Calculated properties

hafnium(IV) oxide (#29), H–F complex (H_i–F_O) | HSE06 (remark: shallow levels aren't counted) | highest charge state in which the defect is stable: 2 e | lowest stable q: -2 e